DFT results

Crystal	Space group	System	Theory	Result
Zr3NbN	Pm-3m	-	PBEsol+DMFT	theoretical Eg 0.00 eV
Nb2TaVGe2	Immm	on the lattice of Zr2TaVGe2	DFT-PBEsol	electronic density of states near the Fermi level (within about 0.2 eV) 0.673 states/eV per atom; G_VRH 56.94 GPa; aggregate Young's modulus Y (VRH) 149.5 GPa; νH 0.312; polycrystalline longitudinal elastic wave velocity vl 4.806 km/s; aggregate shear-wave velocity VS 2.510 km/s